Simulation summary

[LC-ωPBE-D3(BJ)/SMD//B3LYP-D4] Ge–Ge bond oxidation in Ge(GeH3)2(OH)-GeH3 (a germanium cluster model) by H2O2 in aqueous solution, oxidation in a single elementary step, 1 molar etchant, 3 more waters included explicitly (remark: this method missed its lab check): transition-state Gibbs free energy relative to separated reactants, formation of 2 Ge-O bonds with Ge-Ge and O-O cleavage at 25 °C = 174.7 kJ/mol
[r2SCAN-D4/SMD//B3LYP-D4] the aqueous oxidation of the Si-Si bond of Si(SiH3)F2-SiH3 (a cluster model of silicon) by H2O2, no further explicit waters, etchant at 1 mol/L, one-step oxidation (remark: this method missed its lab check; a closed shell was kept, though an open one is lower): Gibbs energy of the transition state relative to the separated reactants (2 Si-O bonds form, Si-Si breaks, O-O breaks and H transfer, 25 °C) = 64.9 kJ/mol
[ωB97M-V/C-PCM//B3LYP-D4] Si-Br bond cleavage in Si(SiH3)3-Br (cluster model of halogen-etched Si) by aqueous OH⁻, 1 explicit waters beyond the reactants, c(etchant) = 1 mol/L, direct, no adduct (remark: this method missed its lab check; no saddle was found, so a constrained structure stands in for it; in ωB97M-V/SMD it lies below a neighboring minimum, so is no barrier from that side; with so few waters the separated reactants lie too high, so the etchant seems too reactive): ΔG‡ relative to separated reactants (Si-O forming, Si-Br breaking, H transfer, 25 °C) = 27.8 kJ/mol
[PBE0-D3(BJ)/SMD//B3LYP-D4] aqueous Zr–O hydrolysis (cluster: Zr(OH)3-OZr(OH)3, model for: ZrO2, reagent: H2O, assisting species: NH3), 3 additional explicit water molecules, 1 M etchant, hydrolysis (remark: this method missed its lab check; in ωB97M-V/SMD it lies below a neighboring minimum, so is no barrier from that side; includes the metal's uptake of water; the metal may hold too few waters; forms with a further bridge, which can be much lower, were left out): ΔG‡ (Zr–O cleavage, 25 °C, vs. separated reactants) = -29.1 kJ/mol